Calculated properties

Sr<sub>2</sub>Sc<sub>2</sub>(B<sub>2</sub>O<sub>5</sub>)(BO<sub>3</sub>)<sub>2</sub> (P-1), Eu<sub>Sr</sub> center | r2SCAN with HSE06 band edges | spectral width of the emission at T = 300 K (e⁻ capture, initial q = +1) 0.61 eV
BiTa<sub>7</sub>O<sub>19</sub> (P-6c2), Ta<sub>Bi</sub> center | r2SCAN with HSE06 band edges | spectral width of the emission at T = 300 K (h⁺ capture, initial q = +1) 0.58 eV
yttrium molybdate (P-42<sub>1</sub>m), Nb<sub>Mo</sub> center, Wyckoff 4e, x = 0.21, y = 0.71, z = 0.64 | r2SCAN with HSE06 band edges | spectral width of the emission at T = 300 K (e⁻ capture, initial q = 0) 0.65 eV
double perovskite barium dysprosium niobate, V<sub>O</sub> center | r2SCAN with HSE06 band edges (remark: further charges may be stable; The perfect crystal gains by a distortion that a defect or a carrier set off in another calculation, so it is probably unstable at 0 K, and these numbers are for the undistorted form) | spectral width of the emission at T = 300 K (h⁺ capture, initial q = +1) 0.63 eV
CaAs2O6 (P-31m), interstitial O | r2SCAN with HSE06 band edges | spectral width of the emission at T = 300 K (e⁻ capture, initial q = +1) 0.80 eV
SrBiO<sub>2</sub>Br (Cmcm), V<sub>Sr</sub> center | r2SCAN with HSE06 band edges | spectral width of the emission at T = 300 K (e⁻ capture, initial q = -1) 0.72 eV
SnTa<sub>2</sub>O<sub>6</sub> (C2/c), In<sub>Sn</sub> center | r2SCAN with HSE06 band edges | spectral width of the emission at T = 300 K (e⁻ capture, initial q = 0) 0.53 eV
YZnPO (R-3m), S<sub>P</sub> center | r2SCAN with HSE06 band edges (remark: further charges may be stable) | spectral width of the emission at T = 300 K (h⁺ capture, initial q = -1) 0.51 eV
double perovskite lanthanum zinc titanate, Nb<sub>Ti</sub> center | r2SCAN with HSE06 band edges (remark: further charges may be stable) | spectral width of the emission at T = 300 K (h⁺ capture, initial q = 0) 0.64 eV
zirconium silicate (I4<sub>1</sub>/amd), Al<sub>Si</sub> center | r2SCAN with HSE06 band edges (remark: further charges may be stable) | spectral width of the emission at T = 300 K (e⁻ capture, initial q = 0) 0.69 eV
Mg<sub>2</sub>ZnS<sub>3</sub> (Cc), F<sub>S</sub> center, position 4a, x/a = 0.38, y/b = 0.24, z/c = 0.62 | r2SCAN with HSE06 band edges | spectral width of the emission at T = 300 K (h⁺ capture, initial q = 0) 0.61 eV
defect chalcopyrite ZnGa2S4 (I-4), F on S's site | r2SCAN with HSE06 band edges | spectral width of the emission at T = 300 K (h⁺ capture, initial q = -1) 0.62 eV